Calculated properties

formula & symmetry & functional & result \\
\hline
scandium oxide fluoride & Pnma & r²SCAN & Sc 3d PDOS per atom integrated over occupied states 1.1; normalized first moment of the occupied Sc 3d projected density of states about the VBM -2.20 eV; O 2p PDOS per atom integrated over occupied states 5.0; normalized first moment of the occupied O 2p projected density of states about the VBM -1.03 eV; F 2p PDOS per atom integrated over occupied states 5.6; normalized first moment of the occupied F 2p projected density of states about the VBM -3.33 eV \\
Li$_6$Nb$_2$O$_7$ & P$\bar{1}$ & r²SCAN & Nb 4d PDOS per atom integrated over occupied states 3.0; normalized first moment of the occupied Nb 4d projected density of states about the VBM -5.04 eV; O 2p PDOS per atom integrated over occupied states 5.1; normalized first moment of the occupied O 2p projected density of states about the VBM -5.12 eV \\
Ba$_2$Cr$_2$F$_{11}$Tl & I4/mmm & r2SCAN+U & Cr 3d PDOS per atom integrated over occupied states 3.9; normalized first moment of the occupied Cr 3d projected density of states about the VBM -1.98 eV; F 2p PDOS per atom integrated over occupied states 5.7; normalized first moment of the occupied F 2p projected density of states about the VBM -3.47 eV \\
Cs2KUTe4 & P2/m & r2SCAN+rVV10 & Cs 5p PDOS per atom integrated over occupied states 6.0; normalized first moment of the occupied Cs 5p projected density of states about the VBM -8.74 eV; K 3p PDOS per atom integrated over occupied states 6.0; normalized first moment of the occupied K 3p projected density of states about the VBM -13.31 eV; U 6d PDOS per atom integrated over occupied states 2.6; U 5f PDOS per atom integrated over occupied states 2.9 \\
RbRhSSe & R3m & r²SCAN & Rb 4p PDOS per atom integrated over occupied states 6.0; normalized first moment of the occupied Rb 4p projected density of states about the VBM -11.75 eV; Rh 4d PDOS per atom integrated over occupied states 7.9; normalized first moment of the occupied Rh 4d projected density of states about the VBM -2.23 eV; Se 4p PDOS per atom integrated over occupied states 4.5; normalized first moment of the occupied Se 4p projected density of states about the VBM -3.01 eV \\
Bi$_3$In$_2$Sn$_2$ & Cmmm & r2SCAN+rVV10 & In 5s PDOS per atom integrated over occupied states 1.4; In 5s-band center vs. E$_F$ (occupied states) -4.50 eV; In 5p PDOS per atom integrated over occupied states 1.7; Sn 5s PDOS per atom integrated over occupied states 1.6; Sn 5s-band center vs. E$_F$ (occupied states) -6.71 eV; Sn 5p PDOS per atom integrated over occupied states 2.4 \\
C13H12ClNO3S & P-1 & r2SCAN+rVV10 & N 2p PDOS per atom integrated over occupied states 3.7; normalized first moment of the occupied N 2p projected density of states about the VBM -5.60 eV; S 3p PDOS per atom integrated over occupied states 1.5; normalized first moment of the occupied S 3p projected density of states about the VBM -7.83 eV; Cl 3p PDOS per atom integrated over occupied states 5.1; normalized first moment of the occupied Cl 3p projected density of states about the VBM -3.47 eV \\
PdZrF6 & Fm-3m & r²SCAN & Pd 4d PDOS per atom integrated over occupied states 8.2; normalized first moment of the occupied Pd 4d projected density of states about the VBM -1.13 eV; Zr 4d PDOS per atom integrated over occupied states 1.5; normalized first moment of the occupied Zr 4d projected density of states about the VBM -4.30 eV; F 2p PDOS per atom integrated over occupied states 5.6; normalized first moment of the occupied F 2p projected density of states about the VBM -3.35 eV \\
hexagonal CuDy3GeSe7 & P63 & r²SCAN & Se 4p PDOS per atom integrated over occupied states 4.6; normalized first moment of the occupied Se 4p projected density of states about the VBM -2.63 eV \\
C15H12N2O & P-1 & r2SCAN+rVV10 & C 2p PDOS per atom integrated over occupied states 2.8; normalized first moment of the occupied C 2p projected density of states about the VBM -4.64 eV; H 1s PDOS per atom integrated over occupied states 0.7; normalized first moment of the occupied H 1s projected density of states about the VBM -5.41 eV; O 2p PDOS per atom integrated over occupied states 4.1; normalized first moment of the occupied O 2p projected density of states about the VBM -4.89 eV \\
BiLaO$_3$ & R$\bar{3}$ & r²SCAN & Bi 6p PDOS per atom integrated over occupied states 1.4; normalized first moment of the occupied Bi 6p projected density of states about the VBM -3.21 eV; O 2p PDOS per atom integrated over occupied states 4.9; normalized first moment of the occupied O 2p projected density of states about the VBM -1.96 eV \\
C$_8$H$_{16}$CuF$_6$N$_4$O$_4$ & C2/c & r2SCAN+rVV10 & N 2p PDOS per atom integrated over occupied states 4.1; normalized first moment of the occupied N 2p projected density of states about the VBM -6.23 eV; H 1s PDOS per atom integrated over occupied states 0.6; normalized first moment of the occupied H 1s projected density of states about the VBM -6.76 eV; Cu 3d PDOS per atom integrated over occupied states 9.3; normalized first moment of the occupied Cu 3d projected density of states about the VBM -2.27 eV \\